DFT results

G₀W₀@r2SCAN (with r2SCAN's spin-orbit coupling added) run on Al₂As₄CdIn₂S₄Zn₃ (#1) finished: calculated minimum direct band gap (G0W0+SOC) = 1.95 eV, calculated difference between the direct and fundamental band gaps (G0W0+SOC) = 0.02 eV
G₀W₀@r2SCAN run on SiC2 (Pna21) finished: calculated minimum direct band gap (G0W0+SOC) = 4.12 eV, calculated difference between the direct and fundamental band gaps (G0W0+SOC) = 0.84 eV
G₀W₀@r2SCAN (with r2SCAN's spin-orbit coupling added) run on Ag2HgGeTeS3 (Cm) finished: calculated minimum direct band gap (G0W0+SOC) = 0.89 eV, calculated difference between the direct and fundamental band gaps (G0W0+SOC) = 0.06 eV
G₀W₀@r2SCAN (with r2SCAN's spin-orbit coupling added) run on AgO₁₂P₃PdZn₃ (#15) finished: calculated minimum direct band gap (G0W0+SOC) = 3.49 eV, calculated difference between the direct and fundamental band gaps (G0W0+SOC) = 0.01 eV
G₀W₀@r2SCAN (with r2SCAN's spin-orbit coupling added) run on HgNa₂Te (#225) finished: calculated minimum direct band gap (G0W0+SOC) = 1.54 eV, calculated difference between the direct and fundamental band gaps (G0W0+SOC) = 0.00 eV
G₀W₀@r2SCAN (with r2SCAN's spin-orbit coupling added) run on Sn(SO4)F2 (P21/c) finished: calculated minimum direct band gap (G0W0+SOC) = 6.16 eV, calculated difference between the direct and fundamental band gaps (G0W0+SOC) = 0.08 eV
G₀W₀@r2SCAN (with r2SCAN's spin-orbit coupling added) run on AsBe₂Ge₂P₃ (#5) finished: calculated minimum direct band gap (G0W0+SOC) = 1.97 eV, calculated difference between the direct and fundamental band gaps (G0W0+SOC) = 0.32 eV
G₀W₀@r2SCAN (with r2SCAN's spin-orbit coupling added) run on BeCs₂H₆Si (#156) finished: calculated minimum direct band gap (G0W0+SOC) = 5.58 eV, calculated difference between the direct and fundamental band gaps (G0W0+SOC) = 0.00 eV
G₀W₀@r2SCAN (with r2SCAN's spin-orbit coupling added) run on Al₂AsSb (#25) finished: calculated minimum direct band gap (G0W0+SOC) = 1.30 eV, calculated difference between the direct and fundamental band gaps (G0W0+SOC) = 0.00 eV
G₀W₀@r2SCAN (with r2SCAN's spin-orbit coupling added) run on BeTe (P63mc) finished: calculated minimum direct band gap (G0W0+SOC) = 3.91 eV, calculated difference between the direct and fundamental band gaps (G0W0+SOC) = 0.77 eV
G₀W₀@r2SCAN (with r2SCAN's spin-orbit coupling added) run on InScSe₆Si₂ (#146) finished: calculated minimum direct band gap (G0W0+SOC) = 2.70 eV, calculated difference between the direct and fundamental band gaps (G0W0+SOC) = 0.24 eV
G₀W₀@r2SCAN (with r2SCAN's spin-orbit coupling added) run on AgInS₂Se₂Sn (#74) finished: calculated minimum direct band gap (G0W0+SOC) = 1.14 eV, calculated difference between the direct and fundamental band gaps (G0W0+SOC) = 0.08 eV
G₀W₀@r2SCAN (with r2SCAN's spin-orbit coupling added) run on spinel CdIn₂Se₄ (#227) finished: calculated minimum direct band gap (G0W0+SOC) = 1.18 eV, calculated difference between the direct and fundamental band gaps (G0W0+SOC) = 0.09 eV
G₀W₀@r2SCAN (with r2SCAN's spin-orbit coupling added) run on As₂Cd₂Se₃Sr₄ (#164) finished: calculated minimum direct band gap (G0W0+SOC) = 1.49 eV, calculated difference between the direct and fundamental band gaps (G0W0+SOC) = 0.00 eV
G₀W₀@r2SCAN (with r2SCAN's spin-orbit coupling added) run on MoO₈WZr (#4) finished: calculated minimum direct band gap (G0W0+SOC) = 3.18 eV, calculated difference between the direct and fundamental band gaps (G0W0+SOC) = 0.00 eV
G₀W₀@r2SCAN (with r2SCAN's spin-orbit coupling added) run on AlAs₃Ga₂ (#31) finished: calculated minimum direct band gap (G0W0+SOC) = 1.92 eV, calculated difference between the direct and fundamental band gaps (G0W0+SOC) = 0.00 eV
G₀W₀@r2SCAN (with r2SCAN's spin-orbit coupling added) run on Cd₂GeP₄Si (#82) finished: calculated minimum direct band gap (G0W0+SOC) = 2.20 eV, calculated difference between the direct and fundamental band gaps (G0W0+SOC) = 0.05 eV
G₀W₀@r2SCAN (with r2SCAN's spin-orbit coupling added) run on Ag₂Cl₄HfI₂ (#13) finished: calculated minimum direct band gap (G0W0+SOC) = 3.45 eV, calculated difference between the direct and fundamental band gaps (G0W0+SOC) = 0.12 eV
G₀W₀@r2SCAN (with r2SCAN's spin-orbit coupling added) run on Bi₂Li₈O₁₂PbZn (#3) finished: calculated minimum direct band gap (G0W0+SOC) = 2.40 eV, calculated difference between the direct and fundamental band gaps (G0W0+SOC) = 0.00 eV
G₀W₀@r2SCAN (with r2SCAN's spin-orbit coupling added) run on double perovskite AlO₆Sr₂Ta finished: calculated minimum direct band gap (G0W0+SOC) = 5.87 eV, calculated difference between the direct and fundamental band gaps (G0W0+SOC) = 0.00 eV
G₀W₀@r2SCAN (with r2SCAN's spin-orbit coupling added) run on Be₂ISb (#122) finished: calculated minimum direct band gap (G0W0+SOC) = 2.75 eV, calculated difference between the direct and fundamental band gaps (G0W0+SOC) = 0.09 eV
G₀W₀@r2SCAN (with r2SCAN's spin-orbit coupling added) run on cation-ordered wurtzite N₄WZn₃ finished: calculated minimum direct band gap (G0W0+SOC) = 4.07 eV, calculated difference between the direct and fundamental band gaps (G0W0+SOC) = 0.25 eV
G₀W₀@r2SCAN (with r2SCAN's spin-orbit coupling added) run on Ba3GeO (Pnma) finished: calculated minimum direct band gap (G0W0+SOC) = 0.69 eV, calculated difference between the direct and fundamental band gaps (G0W0+SOC) = 0.00 eV
G₀W₀@r2SCAN (with r2SCAN's spin-orbit coupling added) run on Bi₃HfK₃S₈ (#166) finished: calculated minimum direct band gap (G0W0+SOC) = 1.75 eV, calculated difference between the direct and fundamental band gaps (G0W0+SOC) = 0.00 eV